Task: estimate the result of a mean-field microkinetic model on rev-vdW-DF2 (worse than guessing on published processes) for thermal ALD of Ni on Ni(111) using Ni(dmap)2 followed by NH3 and then H2 (doses: 10 Pa for 2 s then 100 Pa for 10 s then 100 Pa for 10 s, with 5 s purges, dmap: 1-dimethylamino-2-propoxide) (remark: this model missed its lab check; may miss an oxide, with no Hubbard U; the model has no sink for the precursor's carbon, so any that stays limits growth; no growth of Ni, with solid C favoured; that may be false, as this functional puts deposition too far uphill; not yet steady).
Answer: net Ni gain per ALD cycle at a substrate temperature of 100 °C 0.061 atoms/nm²